DFT results

(010)-oriented trisilver tetroxide surface (P21/c, no. 14), 4.6 Å film by r2SCAN+D3(BJ) -> work function 6.5 eV
(100)-oriented Fe5Ni2 surface (C2/m, no. 12), 4.1 Å film by PBEsol -> work function 4.7 eV
CoAg, (11-20) film, about 8 Å thick, with Pd for the outermost Ag by RPBE -> work function 4.4 eV
(110)-oriented CsCl-type LaHg surface, 11.1 Å film by LDA -> work function 3.3 eV
(010)-oriented ordered Sc0.5In0.5N surface (C2/m, no. 12), 8.0 Å film by WC -> work function 4.0 eV
(10-10)-oriented carborundum surface (P63/mmc, no. 194), 7.4 Å film by LDA -> work function 6.1 eV [observed: SiC (phase not stated): work function 3.5 eV (apparent (Richardson) work function, thermionic emission)]
(110)-oriented TiWSi4 surface (F222, no. 22), 8.1 Å film by PBEsol -> work function 4.4 eV
Ti2AlC MAX phase (P63/mmc), (11-20) surface, 6.1 Å film by PBEsol -> work function 3.4 eV